DFT results

compound  case  functional  remark  back bonds broken per computational cell
4H-SiC(000-1):H (1 ML H on the top C layer) after substitution of 1.0 H nm⁻² by Br  surface area of 0.98 nm² per cell  r2SCAN+rVV10  on the hexagonally stacked one of this polytype's two terraces  0
Ge(111), with one H on each top Ge atom, after adsorbing 3.2 HCl per nm²  1.25 nm² cell  r2SCAN+rVV10  a rebuilt layer, which a real surface needn't reach  4